First-principles data

* amorphous Ta₂O₅ surface bearing 4.7 OH groups per nm², MoO2Cl2 adsorbed on a full inhibitor layer of butanethiol (bound by BuSH + OH* → C4H9S* + H2O; 3.1 per nm²), 1.27 nm² supercell, gas pressure 10 Pa: transition-state theory on rev-vdW-DF2//r²SCAN+rVV10 (remark: not checked against measurements; one patch of a glass that a learned potential made; the slab has a lower form; with estimated vibrations) log10 of the equilibrium fractional coverage by the intact molecule, ignoring reactions (400 °C) -9.2
* layered hexagonal AlN alloyed with Sc (37.5% of the cation sublattice), flat layers imposed, zero stress, one Al₃₀Sc₁₈N₄₈ special quasirandom structure (SQS): r²SCAN+rVV10 (remark: not checked against measurements) energy relative to the wurtzite phase 55.7 meV per formula unit
* tetragonal (P42/nmc) HfO₂ with Zr on 25% of the cation sites, the dopants occupying adjacent cation planes in turn, normal to the b axis of the polar phase, supercell of Hf₂₄Zr₈O₆₄, σij = 0 for all components: r2SCAN meta-GGA (remark: the same calculation in r2SCAN+rVV10 missed its lab check; functionals disagree widely) mean static permittivity (at fixed strain) 95.3, lowest principal static permittivity (at fixed strain) 17.2, middle principal static permittivity (at fixed strain) 129.7, highest principal static permittivity (at fixed strain) 139.2
* hydroxylated m-ZrO₂(1̄11) surface (4.5 bridging OH/nm²), bis(ethylcyclopentadienyl)ruthenium adsorbed on a full inhibitor layer of trimethoxy(propyl)silane (bound by Si(nPr)(OMe)3 + H* → SiC5H13O2* + CH4O; 2.3 per nm²), less one molecule per cell,, slab cell with a surface area of 1.33 nm²: optB88-vdW//r²SCAN+rVV10 (remark: not checked against measurements) molecular adsorption energy (negative if bound) -1.45 eV
* α-quartz SiO2 [P3221], S on O's site next to a vacancy of O, net spin 1 μB at charge +1 and 0 μB at charge 0, in a metastable form at charge +1: DD-r²SCAN (remark: one charge is never the lowest (negative U); such barriers missed their lab check, and real ones can be far lower) Marcus capture barrier (hole capture at charge 0) 1.00 eV
* the gas-phase dissociation PO(OMe)⁻ → P(OMe) + O⁻: ωB97M-V//ωB97X-D3(BJ) (remark: not checked against measurements) dissociation energy at 0 K 5.97 eV
* HfO₂/SiO₂ gate stack on Si₀.₅Ge₀.₅(001) biaxially strained to Si, mean line of the regular Ge atoms inside the Si0.5Ge0.5 in a stack: HSE06 ΔSCF (remark: one small model of the interface; the alloy is an ordered stand-in) difference of the Ge 2p binding energy from that of gaseous GeH4 (the solid's counted from the valence band maximum of Si0.5Ge0.5, and the gas's from the vacuum level) -7.75 eV
* disordered RuO₂ layer on Ru(0001), with 3.8 OH per nm² (a model of ruthenium's native oxide), tetrakis(dimethylamido)hafnium adsorbed, slab cell with a surface area of 1.57 nm²: r²SCAN+rVV10 (remark: a structure isn't fully relaxed; includes a change of the surface's moments; includes a rearrangement of the surface; one patch of a glass that a learned potential made) shortest distance from the molecule's Hf to the surface's O 2.12 Å, shortest distance from the molecule's N to the surface's Ru 2.06 Å, shortest distance from the molecule's N to the surface's H 2.29 Å, elongation of the molecule's most stretched Hf-N bond on adsorption 11 %, net Bader charge of the adsorbed molecule 0.63 e